First-principles data

Formula  Theory  Remark  Migration barrier of the Ir vacancy [eV]  Migration barrier of the Ir self-interstitial [eV]
diffusion of Ir atoms in bulk Ir  GGA-PBEsol  the same calculation in r2SCAN missed its lab check  2.80  0.12